AuCr6Ge4 in R-3m | GGA-PBE | ΔE_f: 0.1 eV atom⁻¹
B5N3P2 in R3m | GGA-PBEsol | ΔE_f: -0.5 eV atom⁻¹
NbHfSi2 in Pmc21 | PET-OMAD-S (machine-learned potential) | ΔE_f: -0.8 eV atom⁻¹
Cd4SSeTe2 in Pm | PET-OMAD-S (machine-learned potential) | ΔE_f: -0.5 eV atom⁻¹
MgZn3S4 in Pm, Pm order with 33% unlike pairs | GGA-PBEsol | ΔE_f: -1.0 eV atom⁻¹
T-La2CuO4 in I4/mmm | AM05 (remark: doubtful: it includes the strain energy of another functional's geometry) | ΔE_f: -2.6 eV atom⁻¹
Zn12GdBe in Fm-3c | PBE+U | ΔE_f: -0.2 eV atom⁻¹
Al2GaN3 in P63mc | PET-MAD-S 1.6 (machine-learned potential) | ΔE_f: -1.3 eV atom⁻¹